First-principles data

an extra Mo atom in amorphous TeO2, charge +4, Fermi level at mid-gap, mean over cells' lowest sites by HSE06 on r2SCAN geometries (remark: not checked against measurements; a learned potential made the glass) -> formation energy with μ_Mo set to the energy of an isolated Mo atom -6.24 eV
a-Y2O3, one He atom, most favorable site in one cell, center to nearest glass atom 2.46 Å before insertion, shortest contact after insertion 2.59 Å for He–O by r2SCAN+rVV10 (remark: not checked against measurements; a learned potential made the glass) -> dissolution energy (referenced to the free gas, negative if favorable) 0.14 eV, ZPE correction to E_sol 0.04 eV
RhAl [Pm-3m], interstitial Ar, most stable site, Ar next to 2 Al and 4 Rh, Ar taken from Ar gas by RPBE on rescaled r2SCAN geometries (remark: not checked against measurements; the small cell strains the interstitial, raising its energy) -> heat of solution without zero-point correction 12.82 eV, solution energy E_sol with r²SCAN ZPE 12.88 eV
V atom inserted into amorphous Ni60Nb40, largest-void insertion with ionic relaxation, mean of the per-site values by r²SCAN (remark: not checked against measurements; a learned potential made the glass) -> solution energy relative to bulk V 0.59 eV, saddle-point energy of the lowest-barrier hop relative to bulk V 1.82 eV